DFT results

We ran r²SCAN on tetragonal Rb2MnH5 (rubidium manganese hydride) [P4/mmm, no. 123] (calculated at 300 K) and found that its median free path (heat carriers) is 15 nm and its median lifetime (heat carriers) is 12 ps. When CsMn(CN)3 [Fm-3m] (at 600 K) is calculated with r²SCAN, the median free path (heat carriers) is 3.5 nm and the median lifetime (heat carriers) is 0.77 ps. When rhombohedral SrHf4(PO4)6 [R-3, no. 148] (calculated at 300 K) is calculated with r²SCAN, the median free path (heat carriers) is 7.9 nm and the median lifetime (heat carriers) is 3.1 ps. We ran r²SCAN on monoclinic SrSO4 [P21/c, no. 14] (calculated at 300 K) and found that its median free path (heat carriers) is 8.9 nm.